Computed values

a single W adatom at a close-packed step of Cu(100); transition-state theory on PBEsol with r2SCAN+rVV10's prefactor (remark: the same calculation in r2SCAN+rVV10 missed its lab check on barriers; the adatom is metastable, as it's lower once it enters or rearranges the surface; functionals disagree on its spin); per-path rate constant for hopping along the foot of the step at 25 °C: 16000 s⁻¹; per-path rate constant for hopping along the foot of the step at 100 °C: 710000 s⁻¹; per-path rate constant for hopping along the foot of the step at 250 °C: 5.2e+07 s⁻¹; per-path rate constant for hopping along the foot of the step at 400 °C: 5.6e+08 s⁻¹
lone rhodium adatom at an A step on Rh(111) whose edge has nickel in every second site; transition-state theory on r2SCAN+rVV10 with PBEsol's prefactor (remark: this method missed its lab check on barriers; the slab's magnetism may be an artefact; the added element's arrangement is assumed); per-path rate constant for hopping along the foot of the step at 25 °C: 0.14 s⁻¹; per-path rate constant for hopping along the foot of the step at 100 °C: 76 s⁻¹; per-path rate constant for hopping along the foot of the step at 250 °C: 100000 s⁻¹; per-path rate constant for hopping along the foot of the step at 400 °C: 5.4e+06 s⁻¹
single Ir adatom at an Cu-substituted B-type step of Ir(111), with every second edge atom replaced by Cu; transition-state theory on RPBE with r2SCAN+rVV10's prefactor (remark: the same calculation in r2SCAN+rVV10 missed its lab check on barriers; the adatom is metastable, as it's lower once it enters or rearranges the surface; the added element's arrangement is assumed); per-path rate constant for hopping along the foot of the step at 25 °C: 57 s⁻¹; per-path rate constant for hopping along the foot of the step at 100 °C: 7100 s⁻¹; per-path rate constant for hopping along the foot of the step at 250 °C: 1.8e+06 s⁻¹; per-path rate constant for hopping along the foot of the step at 400 °C: 3.8e+07 s⁻¹
isolated Ru adatom at the B step of Ru(0001) (triangular microfacet) whose edge row has Ag in every third site; transition-state theory on PBEsol (remark: the same calculation in r2SCAN+rVV10 missed its lab check on barriers; the adatom is metastable, as it's lower once it enters or rearranges the surface; functionals disagree on its spin; the added element's arrangement is assumed); per-path rate constant for hopping along the foot of the step at 25 °C: 2.8e-07 s⁻¹; per-path rate constant for hopping along the foot of the step at 100 °C: 0.0017 s⁻¹; per-path rate constant for hopping along the foot of the step at 250 °C: 35 s⁻¹; per-path rate constant for hopping along the foot of the step at 400 °C: 8600 s⁻¹
a single Mg adatom at a close-packed step of Mo(110); transition-state theory on r2SCAN+rVV10 (remark: this method missed its lab check on barriers; the slab's magnetism may be an artefact); per-path rate constant for hopping along the foot of the step at 25 °C: 1.9e+08 s⁻¹; per-path rate constant for hopping along the foot of the step at 100 °C: 1.4e+09 s⁻¹; per-path rate constant for hopping along the foot of the step at 250 °C: 1.3e+10 s⁻¹; per-path rate constant for hopping along the foot of the step at 400 °C: 4.4e+10 s⁻¹